Q: What does r2SCAN+D3(BJ)-ATM give for the (11$\bar{2}$0) surface of rhombohedral Y$_4$Ag$_2$InGa [R$\bar{3}$m, No. 166] (12.8 Å thick film)?
A: The surface energy is 1.22 J/m2.

Q: What does r2SCAN meta-GGA give for the (100) surface of tetragonal ScPtIn$_2$ [I4/mmm, No. 139] (11.2 Å thick film)?
A: The surface energy is 0.95 J/m2.